Simulation summary

compound & space group & case & method & remark & result \\
\hline
Ti adatom on fcc Rh(111), one per surface cell & - & 100 Å² surface supercell & r²SCAN & not checked against measurements & share of surface-reflected electrons that conserve k∥ 0.66; interband reflection probability of electrons 0.39 \\
otherwise H-covered Si(001)-2×1 & - & reaction GeH2(g) → GeH2* (addition to dangling bonds; the Ge atom bridges the two sites) at the two atoms of one dimer (bare Si and bare Si), 2.36 nm² cell & HSE06-D3(BJ)//r²SCAN+rVV10 & not checked against measurements & E_rxn (product vs. separated reactants) -3.18 eV \\
P2 adsorbed on Mo(110) & - & - & optB88-vdW//rev-vdW-DF2 & the same calculation in rev-vdW-DF2 missed its lab check; some starts fell apart, so it may be short-lived & formation energy referenced to gas-phase PH3 and H2 -3.36 eV \\
tetragonal α-cristobalite SiO2(101) slab covered by 2.4 OSi(CH3)3 and 2.4 OH per nm² & - & etch step (*O)Si(CH3)3 + HF(g) → (*O)SiF(CH3)2 + CH4(g) (HF replacing CH3), cell area 1.63 nm² & ωB97M-V//r²SCAN+rVV10 with a CCSD(T) cluster correction & not checked against measurements & adsorption energy before reaction (negative if bound) -0.35 eV; overall reaction energy, separated reactants to separated products -1.74 eV; final-state energy before desorption, relative to the separated reactants -1.92 eV \\
InGaZnO4 (amorphous, low density, 5.24 g/cm³) & - & O atom (bonded to 3 In and 1 Ga at 1.89 to 2.26 Å), pristine structure from quench run 6 & HSE06 on r²SCAN geometries & such values missed their lab check; a learned potential made the glass & electric quadrupole coupling constant C_Q of the O-17 nucleus -2.47 MHz \\
non-crystalline In–Ga–Zn oxide with [In]:[Ga]:[Zn] = 4:1:1 & - & O atom (bonded to 3 In; 4.00 Å from the defect) at interstitial H (charge -1; as H on metal; nearest metals In at 1.8 Å, In at 1.9 Å, Zn at 3.1 Å, In at 3.3 Å and Ga at 3.3 Å) & HSE06 on r²SCAN geometries & such values missed their lab check; a learned potential made the glass; usually not the lowest form at this charge & electric quadrupole coupling constant C_Q of the O-17 nucleus 4.05 MHz \\
CH2N(CH2)CHC(CH2)O* fragmentation step giving CH2NCHC(CH2)O* + CH2* on an Cu(111) slab & - & - & harmonic transition-state theory on optB88-vdW//rev-vdW-DF2 & the same calculation in rev-vdW-DF2 missed its lab check on barriers & lg(k_fwd/s⁻¹) at 200 °C -1.3; lg(k_fwd/s⁻¹) at 300 °C 1.4; lg(k_fwd/s⁻¹) at 400 °C 3.3; 300 °C reverse rate constant per site at unit coverages, log10(k/s⁻¹) 5.1 \\
RuSi & Pm-3m & interstitial Si, in an open site, not as a dumbbell, lowest such form found & RPBE + dilute-defect thermodynamics with r²SCAN vibrations & not checked against measurements & log10 of the equilibrium defect concentration per lattice site at 400 °C in the stoichiometric crystal -38.1; lg c_d at thermal equilibrium, 400 °C, +0.2 at.% Ru off stoichiometry, c_d per lattice site -40.0; lg c_d at thermal equilibrium, 400 °C, +0.2 at.% Si off stoichiometry, c_d per lattice site -36.2 \\
PF2 adsorbed on the Si-terminated (10-11) surface of hexagonal MoSi2 & - & - & rev-vdW-DF2 & this method missed its lab check; the surface itself rearranges & E_form (ref. HF(g), PH3(g), H2(g)) -2.05 eV \\
gas-phase reaction NClBr2⁻ → NClBr + Br⁻ & - & - & ωB97M-V//ωB97X-D3(BJ) & not checked against measurements & dissociation energy at 0 K 0.27 eV \\
unmodified (10-10) surface of B4-type (wurtzite) ZnO & - & reaction Zn* + 2 HCl(g) + 2 pyridine(g) → Zn vacancy holding 2 H + ZnCl2(py)2(g) (py = pyridine) at a top Zn atom (originally bonded to 3 O), cell area 1.34 nm² & ωB97M-V//r²SCAN+rVV10 & not checked against measurements & overall reaction energy per atom removed -3.34 eV \\
an isolated pair of neutral Ne and Rh atoms & - & lowest electronic state found, relative to the separate atoms & scalar-relativistic CCSD(T) & not checked against measurements; less sure, as one determinant describes the pair poorly & interatomic potential energy U(r) at r = 0.9 Å 110.5 eV; interatomic potential energy U(r) at r = 1.6 Å 4.762 eV; interatomic potential energy U(r) at r = 1.8 Å 2.134 eV \\
Ti self-diffusion in bulk hcp Ti & - & - & RPBE & the same calculation in r2SCAN missed its lab check & SIA formation energy of Ti 2.61 eV \\
amorphous ternary oxide containing indium and gallium in a mole ratio of 1 to 5 & - & Ga atom (bonded to 4 O; 3.79 Å from the defect) at an O vacancy (charge 0; the missing O was bonded to 3 Ga; nearest metals Ga at 1.5 Å, Ga at 1.8 Å, Ga at 2.1 Å, Ga at 3.2 Å and Ga at 3.5 Å) & HSE06 on r²SCAN geometries & such values missed their lab check; a learned potential made the glass; the sign means little, as η is near 1 & ⁷¹Ga quadrupole coupling constant (C_Q) 7.9 MHz \\
a-Hf2Si2O5N2 & - & reaction Hf-N + H2O → Hf-OH + H-N of one molecule with one Hf-N bond, at one bond of length 2.01 Å chosen for a low saddle-point energy, nearest neighbours 3 O and 2 N for the attacked Hf and 4 Hf for the leaving N (at 96°, 103° and 151° relative to the bond) & r²SCAN+rVV10 & barely checked against measurements; a learned potential made the glass; other bonds change too; probably about 0.2 eV too low, to judge by coupled cluster on molecules; the search is unsure in glasses with a metal; the attacked bond doesn't fully break & transition-state energy relative to the gas-phase molecule and pristine glass -0.71 eV; barrier height from the molecule's lowest-energy configuration adjacent to the bond 0.16 eV \\
COH* dissociation into CO* and H* on the Si-terminated C49-TiSi2(021) surface (a < c < b) & - & - & harmonic transition-state theory on rev-vdW-DF2 & this method missed its lab check on barriers & lg(k_fwd/s⁻¹) at 200 °C 7.3; lg(k_fwd/s⁻¹) at 300 °C 8.1; lg(k_fwd/s⁻¹) at 400 °C 8.8; 300 °C reverse rate constant per site at unit coverages, log10(k/s⁻¹) 1.2 \\
wurtzite GaN with Lu on 33.3% of the cation sites & - & (0001) film at 0% biaxial strain, one quasi-random Ga32Lu16N48 cell & LDA & not checked against measurements & open-circuit longitudinal sound velocity along the c axis 5.67 km/s \\
gaseous CdI2 & - & name: cadmium diiodide & binary-encounter-Bethe (BEB) theory on Hartree-Fock orbitals with an ωB97M-V threshold & not checked against measurements & total electron ionization cross section at 70 eV 14.2 Å²; total electron ionization cross section at 100 eV 13.2 Å²; total electron ionization cross section at 200 eV 9.91 Å²; total electron ionization cross section at 500 eV 5.69 Å²; total electron ionization cross section at 1000 eV 3.43 Å² \\
the reaction cyclo[C(CH2CH3)CH2CH2CH2CH]* → cyclo[C(CH2CH3)CH2CH2CHCH]* + H* on Ir(211) & - & - & optB88-vdW//rev-vdW-DF2 & the same calculation in rev-vdW-DF2 missed its lab check & reaction barrier measured from the adsorbed reactant 0.33 eV; apparent activation barrier, referenced to the gas-phase reactant -1.98 eV \\
polar orthorhombic (Pca21) HfO2 with Ca on 3.12% of the cation sites and compensating vacancies on 1.56% of the O sites & - & (001) film at -3% biaxial strain, one quasi-random Hf31CaO63 cell, uniform polarization reversal with oxygen crossing the cation planes, through Pbcm & LDA & the same calculation in r2SCAN+rVV10 missed its lab check; real films switch at far lower fields & forward intrinsic coercive field (maximum-slope estimate from the switching path) 23.3 MV/cm; intrinsic coercive field from max. dE/dP along the path, backward switching 21.6 MV/cm \\
reaction Si2H6* + I* → SiH3SiH2* + HI* on Si-terminated TaSi2(10-12) precovered with 6.5 I per nm² & - & A = 1.53 nm² & harmonic transition-state theory on r²SCAN+rVV10//rev-vdW-DF2 & the same calculation in rev-vdW-DF2 missed its lab check on clean surfaces' barriers; the surface itself rearranges; an adsorbed state may be short-lived; the barrier may be too high, as the path starts above the reactants' lowest state; the layer rearranges into a higher form than its reference, and a lower one may exist; the search may have missed a lower arrangement of the layer; only an estimate, as no saddle converged & log10 of the site-normalized forward rate constant in s⁻¹ at unit coverages, 200 °C -19.4; log10 of the site-normalized forward rate constant in s⁻¹ at unit coverages, 300 °C -14.3; log10 of the site-normalized forward rate constant in s⁻¹ at unit coverages, 400 °C -10.6; 300 °C reverse rate constant per site at unit coverages, log10(k/s⁻¹) -7.5 \\
transition state in the aqueous cleavage of the Ge-H bond of GeH(GeH3)2-H (a cluster model of germanium) by H2F3⁻ & - & 3 further explicit waters, etchant at 1 mol/L, direct path with no adduct; at this point: Ge-F forms, Ge-H breaks and H transfer & ωB97M-V/SMD//B3LYP-D4 & - & Ge-H WBO (bond to leaving group) 0.35; central Ge atomic charge (IAO) 0.44 e; IAO atomic charge on the departing H atom -0.24 e; Wiberg bond index of the forming Ge–F bond 0.34 \\
adlayer of Cp on Si-terminated PtSi(011) (axes b < a < c) & - & A = 1.58 nm² & optB88-vdW//rev-vdW-DF2 & not checked against measurements & average formation energy per adsorbate with respect to CH4 and H2 gases, 5.1 adsorbates/nm² 5.07 eV \\
β-Ga2O3:Ta (C2/m, [Ta] = 9.5×10²⁰ cm⁻³, on 2.5% of Ga sites) & - & periodic supercell, dopant charge state q = 0, site next to 6 O, undoped r2SCAN cell parameters, SOC not included & LAK on r²SCAN geometries & not checked against measurements & cell volume times rms matrix element of the dopant potential between conduction states separated by 0.67 Å⁻¹ and lying 1.19 eV from the band edge 15 eV Å³ \\
formation of the TaF2(NH2)⁺/F⁻ ion pair in electron collisions with free TaF3(NH2) molecules & - & - & CCSD(T)//ωB97X-D3(BJ) & not checked against measurements & thermochemical threshold at 0 K 9.52 eV \\
bixbyite In2O3 & Ia-3 & v_In defect, charge -2, spin 1/2, on the In site with 6 O at a mean 2.19 Å, about C1 symmetry, nucleus: In with 6 O at 2.13 to 2.23 Å, 4.71 Å from the atom with the most spin & PBEsol on HSE06 geometries & this charge is never the stable one; the isotropic part lacks core polarization & isotropic hyperfine coupling constant a_iso for ¹¹⁵In -24.8 MHz; ¹¹⁵In anisotropic HF coupling A_aniso (A∥ = A_iso + 2A_aniso) 1.08 MHz \\
HfCp(NMe2)3 adsorbed on hydroxylated monoclinic HfO2(-111), with 2.3 terminal OH, 2.3 bridging OH and 2.3 H2O per nm² & - & undissociated, 0.76 molecules/nm² & ωB97M-V//r²SCAN+rVV10 & not checked against measurements & E_slab+ads − E_slab − E_ads,free -1.15 eV \\
W((CH3)3CN)2(N(CH3)2)2 adsorbed on Si-terminated tetragonal WSi2(112) & - & - & rev-vdW-DF2 & this method missed its lab check & chemisorption or physisorption energy (negative if bound) -2.79 eV; formation energy referenced to solid W and gas-phase CH4, NH3 and H2 7.32 eV \\
third transition state in the aqueous cleavage of the Si-N bond of Si(NHSiH3)2(OH)-NHSiH3 (a cluster model of silicon nitride) by F⁻ & - & 3 further explicit waters, etchant at 1 mol/L, associative path; at this point: Si-N breaks and H transfer & ωB97M-V/SMD//B3LYP-D4 & - & Si-N WBO (bond to leaving group) 0.31; central Si atomic charge (IAO) 1.77 e; IAO atomic charge on the departing N atom -0.95 e \\
gaseous HfCpBr2 & - & name: dibromo(cyclopentadienyl)hafnium & ωB97M-V//ωB97X-D3(BJ) & - & proportion of Hf 5d character in the vertically ionised molecular orbital 68 %; proportion of Hf 6s character in the vertically ionised molecular orbital 20 %; proportion of C 2p character in the vertically ionised molecular orbital 5 %; fraction of the vertically ionized orbital outside the occupied free-atom shells 6 %; r_rms of the orbital vacated on vertical ionisation 1.6 Å \\
hydroxyl-covered (0001) face of alpha-Al2O3 bearing 15.3 bridged OH groups per square nanometre & - & surface Al atom (bonded to 5 O, and to N of the adsorbate; 1.2 Å below the adsorbate-free surface's top heavy atom) beside the adsorbed product of the step OH* + aniline → NHPh* + H2O, adsorbed at a surface density of 0.73 × 10¹⁴ per cm² & r²SCAN ΔSCF on r²SCAN+rVV10 geometries & the product may have lower forms & Al 2p3/2 CLS relative to the substrate component 0.19 eV; initial-state contribution to the Al 2p3/2 core-level shift relative to the substrate peak 0.20 eV; final-state relaxation term in BE(Al 2p3/2) − BE(substrate Al 2p3/2) -0.01 eV \\
β-Si3N4 & P63/m & Mn_Si defect, ground-state configuration in each charge state & r²SCAN & the supercell may bias an open shell's anisotropy; not checked against measurements & minimum eigenvalue of the elastic dipole tensor P(q = -2), electron chemical potential at the VBM (positive for a defect that expands the host) 13.5 eV; middle eigenvalue of the elastic dipole tensor, charge state -2, E_F at the valence band maximum (positive for lattice expansion) 20.5 eV; largest elastic dipole eigenvalue at charge -2, Fermi energy at the valence-band maximum (positive if the lattice expands) 21.5 eV \\